First-principles data

[DFT (PBEsol)] Sn4STe3 [Pm]: E_f = -0.31 eV per atom
[DFT (PBE)] RuNi6Al [P4/mmm]: E_f = -0.16 eV per atom
[DFT (PBEsol)] orthorhombic PdNiGe [Pmn2₁]: E_f = -0.39 eV per atom
[PBE+U] tetragonal EuCoNiBi₂ [P4/nmm]: E_f = -0.17 eV per atom
[DFT (PBEsol)] Fe3MnPt3Ni5 [Pmmm]: E_f = -0.12 eV per atom
[SevenNet-0 (machine-learned potential)] hexagonal Co₄GeP [P-6m2]: E_f = -0.22 eV per atom
[DFT (PBE)] monoclinic Ga₂AsN [Cm] (remark: doubtful: it includes the strain energy of another functional's geometry): E_f = -0.18 eV per atom
[vdW-DF] orthorhombic ordered NaAuTe₀.₅Se₀.₅ [Amm2]: E_f = -0.54 eV per atom